Crystal, Space group, Theory, Result
SrLaPt8B2, P6/mmm, r2SCAN, calculated energy band gap 0.0 eV
Pt₅PdTe₁₂, C2/m, r2SCAN+rVV10, "plasma frequency 2.29 eV; vF,rms 3.72 ×10⁵ m/s; product of resistivity and mean free path 39.0 ×10⁻¹⁶ Ω m²; smallest principal plasma frequency 2.16 eV; ωp,max 2.37 eV; ρλ product along the best axis 36.4 ×10⁻¹⁶ Ω m²"
IrNiTeO₆, P3̄1c, r2SCAN, average spin moment per Ni atom including induced moments 1.94 μ_B; average spin moment per Ir atom including induced moments 0.97 μ_B
ordered LiHf₀.₅Ti₀.₅RhGe, P4̄m2, r2SCAN, calculated energy band gap 1.3 eV
AlPd₆Ti₅, Immm, r2SCAN, average Bader charge of Ti 1.30 e; average Bader charge of Pd -1.36 e; average Bader charge of Al 1.66 e
lanthanum antimonide (LaSb), P4/mmm, r2SCAN+rVV10, "abs. cross section per particle volume (small sphere in water, 400–700 nm) 11 μm²/μm³; abs. cross section per particle volume (small sphere in water, 700–1350 nm) 3.4 μm²/μm³"
FeSbO4, I-4m2, r2SCAN+U, average Bader charge of Fe 1.95 e; average Bader charge of Sb 3.13 e; average Bader charge of O -1.27 e
ordered Ta₀.₅Nb₀.₅W₃, P4/mmm, r2SCAN, V/N 16 Å^3/atom
In4As3P, Pmm2, r2SCAN+rVV10, Bader volume averaged over In sites 22.9 Å3; Bader volume averaged over As sites 32.5 Å3; Bader volume averaged over P sites 30.3 Å3
MnHf4S8, R-3m, r2SCAN, E_f -1.7 eV atom⁻¹
CdBaGeS₄, Fdd2, r2SCAN+rVV10, V/N 26 Å^3/atom
Ag₂SbS₃, Imm2, r2SCAN+rVV10, V/N 23 Å^3/atom